First-principles data

[PBE] barium rhodium silicide BaRh₂Si₂ in #139: enthalpy of formation = -0.86 eV atom⁻¹
[HSE06 defect energies in mass action] 4H-SiC, doped with 10^18.4 cm⁻³ Al, grown at 1850 °C with anion share 1 (remark: in holes, at the solubility limit): doping limit in cm⁻³ (log10) = 18.75
[r2SCAN] lead titanium fluoride PbTiF₆ in #166: calculated E_g = 4.81 eV
[r²SCAN+U] CaCrO₁₀Si₄ in #130, neutral O vacancy defect (Vac_{O}), oxygen-rich environment: formation enthalpy = 5.71 eV
[r²SCAN+rVV10] thorium ruthenium silicide ThRu₃Si₂ in #191, (101̄1) surface: specific surface energy = 2.42 J/m2
[r²SCAN+D4] GeTe in #62: magnetic moment per atom = 0.00 μB per atom
[effective-mass theory with HSE06 parameters and dopant level] GaP subjected to +0.6% strain with Zn impurities at a density of 1×10¹³ cm⁻³: BE = 50.3 meV, ⟨r²⟩^(1/2) = 2.25 nm
[HSE06] O on a fourfold site next to Nb and Si in HfO₂ at a relative chemical potential Δμ(O) of −3 eV: thermal trap depth of the first electron = 1.82 eV, vertical excitation energy of the first trapped electron to the conduction band edge = 2.70 eV, defect correlation energy U = 0.621 eV, binding energy E_bind = 0.139 eV
[r²SCAN+rVV10] Ba₃Po₂ScSe₃ in #193, (112̄0) surface: work function φ = 2.20 eV
[evGW0] Li₂O₃Si in #20: calculated E_g = 9.48 eV
[r2SCAN] LiBr·H₂O in #63: magnetic moment per atom = 0.00 μB per atom
[VASP (PBE)] Ca in 20 nm of Ga25In11N36: trap energy measured from the top of the valence band = 0.1708 eV, decimal logarithm of the non-radiative Shockley–Read–Hall lifetime = -5.09 s
[r2SCAN] sodium aluminum fluoride NaAlF₄ in #63: enthalpy of formation = -3.60 eV atom⁻¹
[r2SCAN] KAuH2 in P4/mmm: magnetic moment per atom = 0.00 μB per atom
[our DFT code (r²SCAN)] ZnSe:Li (N_Li = 10^18.3 cm⁻³, T_growth = 850 °C, anion share = 1) (remark: in holes, at the solubility limit): doping limit in cm⁻³ (log10) = 19.97
[r2SCAN] CsPt2Au in P63/mmc: average volume per atom = 29.1 Å³/atom
[RPBE] ReRh₂Pt intermetallic in #99, (001) surface (remark: on the Rh side of (001), nearest to Rh): RPBE energy barrier for dissociative chemisorption of N₂(g) = 0.87 eV, dissociation barrier of adsorbed N₂ (RPBE) = 1.27 eV, E_TS for N₂ dissociation in RPBE = 0.87 eV, final-state energy E_FS for N₂ dissociation (adjacent fragments, RPBE) = 0.36 eV
[r²SCAN+rVV10] Ba₂Rh intermetallic in #225, (311) surface: work function φ = 2.37 eV
[PBE] LaY in P4/nmm: enthalpy of formation = 0.03 eV atom⁻¹
[golden rule on k·p from HSE with spin-orbit coupling, exact exchange interpolated by composition] InSb system at a strain level of +0.5 percent: bimolecular radiative recombination coefficient B = 0.308 10⁻¹⁰ cm³/s
[our DFT code (r²SCAN)] SnS, doped with 10^18.68 cm⁻³ Na, grown at 340 °C with anion share 1 (remark: in holes, at the solubility limit): doping limit in cm⁻³ (log10) = 20.19
[r2SCAN] BaO₆PtSe₂ in #12: average volume per atom = 17.2 Å³/atom
[r²SCAN+rVV10] cesium bismuth chloride Cs₃Bi₂Cl₉ in #160: enthalpy of formation = -1.79 eV atom⁻¹
[r2SCAN] AsNpTe in #11: calculated E_g = 0.00 eV